Simulation summary

DFT-r2SCAN predicts that the (112) surface of Ta2Ge in Pnma has a specific surface energy of 2.19 J/m2.

DFT-r2SCAN predicts that the (017) facet of PdPt₄ in Immm has a specific surface energy of 1.74 J/m2.

DFT-r2SCAN predicts that the (100) surface of Ta3Pd in Pm-3n has a specific surface energy of 2.78 J/m2.

r²SCAN+rVV10 gives the (001) facet of scheelite-type BiAsO₄ a specific surface energy of 0.80 J/m2.

DFT-r2SCAN predicts that the (100) facet of ordered Ba₀.₈₇₅Ca₀.₁₂₅Zn₂O₃ in Fmmm has a specific surface energy of 0.81 J/m2.

DFT-r2SCAN gives the (110) surface of DyMnOs in Imma a specific surface energy of 1.90 J/m2.

DFT-r2SCAN predicts that the (110) facet of ferrotapiolite (FeTa₂O₆) has a specific surface energy of 0.99 J/m2.

DFT-r2SCAN predicts that the (101) surface of BaSe3 in P-421m has a specific surface energy of 0.35 J/m2.

r²SCAN+rVV10 predicts that the (02-21) surface of CdSbAs in P3m1 has a specific surface energy of 0.54 J/m2.

DFT-r2SCAN predicts that the (0001) facet of HfMoNi₆ in P6̄m2 (without spin polarization) has a specific surface energy of 2.27 J/m2.

DFT-r2SCAN gives the (001) facet of V₃GaN in Cmcm a specific surface energy of 2.29 J/m2.

DFT-r2SCAN predicts that the (011̄) facet of Ag₂PbP₂O₇ in P1̄ has a specific surface energy of 0.32 J/m2.